Crystal & System & Functional & Remark & BDE(0 K) [eV] \\
\hline
dissociation of CH$_{2}$FCF$_{2}$ into C$_{2}$HF$_{3}$ and H in the gas phase & parent molecule: 1,1,2-trifluoroethyl radical & CCSD(T)//ωB97X-D3(BJ) & not checked against measurements & 1.81 \\
gas-phase dissociation AcOEt → CH3CH2OCO + CH3 & parent molecule: ethyl acetate & ωB97M-V//ωB97X-D3(BJ) & not checked against measurements & 4.03 \\
gas-phase dissociation acnac → CH3CCHC(O)CH3 + NMe & parent molecule: the neutral radical of the 4-methylamino-3-penten-2-onato ligand & CCSD(T)//ωB97X-D3(BJ) & not checked against measurements & 4.04 \\
the gas-phase dissociation H2NCH2CH2NH2 → NH2CHCH2NH2 + H & parent molecule: ethylenediamine & ωB97M-V//ωB97X-D3(BJ) & not checked against measurements & 3.81 \\